First-principles data

ωB97X-D3(BJ) run on gaseous Mo(CH2CHCH2)3Cl finished: molecular dipole moment = 3.99 D
ωB97X-D3(BJ) run on gaseous Mo(CH3)Cp(CO)3 finished: molecular dipole moment = 3.49 D
ωB97X-D3(BJ) run on gaseous WO(CH3C(O)O)Cl3 finished: molecular dipole moment = 3.28 D
ωB97X-D3(BJ) run on gaseous Mo((CH3)3CN)2(CH3NCH2)(N(CH3)2) finished: molecular dipole moment = 0.85 D
ωB97M-V without VV10//ωB97X-D3(BJ) run on gaseous CoCp(NCMe), name: (acetonitrile)(cyclopentadienyl)cobalt (remark: a ground state's spin is unsure) finished: molecular dipole moment = 3.01 D
ωB97M-V without VV10//ωB97X-D3(BJ) run on gaseous WCl5(thf), name: pentachloro(tetrahydrofuran)tungsten finished: molecular dipole moment = 6.95 D
ωB97X-D3(BJ) run on gaseous RuH(cyclo[NSiH2NHSiH2])(chd)(CO)2, chd: 1,3-cyclohexadiene finished: molecular dipole moment = 5.35 D
ωB97X-D3(BJ) run on gaseous WO(CH3O)2Cl2 finished: molecular dipole moment = 3.26 D
ωB97X-D3(BJ) run on gaseous MoH((CH3)3CNH)Cp2 finished: molecular dipole moment = 2.03 D
ωB97X-D3(BJ) run on gaseous RuBrCl3 (remark: a ground state's spin is unsure) finished: molecular dipole moment = 0.18 D
ωB97X-D3(BJ) run on gaseous Mg(CH3O)Cp finished: molecular dipole moment = 1.11 D
rev-vdW-DF2 run on gaseous C8H20Sb2 (SMILES C[CH2][Sb]([CH2]C)[Sb]([CH2]C)[CH2]C), from the crystal with space group P21/c, 4 formula units per primitive cell (remark: the crystal's bond lengths may be wrong, to judge by measurements) finished: molecular dipole moment = 0.54 D, minimum harmonic wave number = 31 cm-1, mean Sb-Sb bond length = 2.871 Å, d_avg(Sb–C) = 2.212 Å
rev-vdW-DF2 run on gaseous GaC14H33O4Si, the monomer of Ga2(C12H27O4Si)2(Me)4 (C12H27O4Si has SMILES CC(C)(C)O[Si]([O-])(OC(C)(C)C)OC(C)(C)C), from the crystal with space group Pnn2, 2 formula units per primitive cell, hypothetical packing copied from the Al analogue finished: molecular dipole moment = 1.95 D
rev-vdW-DF2 run on gaseous Ir(C12H15Si)(cod) (C12H15Si has SMILES C[Si](C)(C)[c-]1ccc2ccccc21), from the crystal with space group Pbca, 8 formula units per primitive cell, hypothetical packing copied from the Co analogue finished: molecular dipole moment = 0.41 D, d_avg(Ir–C) = 2.220 Å
ωB97X-D3(BJ) run on gaseous Ru((CH3)3CNH)F4 finished: molecular dipole moment = 5.93 D
ωB97M-V without VV10//ωB97X-D3(BJ) run on gaseous MnCp(CO)2(OH2), name: aquadicarbonyl(cyclopentadienyl)manganese finished: molecular dipole moment = 3.48 D
rev-vdW-DF2 run on gaseous Lu(C5H4SiMe3)3 (C5H4SiMe3 has SMILES C[Si](C)(C)c1cc[cH-]c1), from the crystal with space group Pbca, 8 formula units per primitive cell finished: molecular dipole moment = 0.03 D, d_avg(Lu–C) = 2.635 Å
ωB97X-D3(BJ) run on gaseous NbH3CpCl finished: molecular dipole moment = 3.95 D
ωB97M-V without VV10//ωB97X-D3(BJ) run on gaseous PtF(acac), name: (acetylacetonato)fluoroplatinum finished: molecular dipole moment = 6.60 D